Calculated properties

With r2SCAN, we obtain for the Si_In–Ti_In complex in cubic In2O3 (charge +2, on the In site with 6 O at 2.13 to 2.23 Å) (remark: such values missed their lab check, which had only other elements) an In 3d EB(defective) − EB(pristine) in the initial-state picture for an atom 2.9 Å from the defect centre of 0.95 eV, an In 3d EB(defective) − EB(pristine) in the initial-state picture for an atom 3.1 Å from the defect centre of 0.69 eV, an In 3d EB(defective) − EB(pristine) in the initial-state picture for an atom 4.1 Å from the defect centre of 0.90 eV, an In 3d EB(defective) − EB(pristine) in the initial-state picture for an atom 4.2 Å from the defect centre of 0.92 eV, an In 3d EB(defective) − EB(pristine) in the initial-state picture for an atom 4.5 Å from the defect centre of 0.56 eV and an In 3d EB(defective) − EB(pristine) in the initial-state picture for an atom 5.1 Å from the defect centre of 0.36 eV.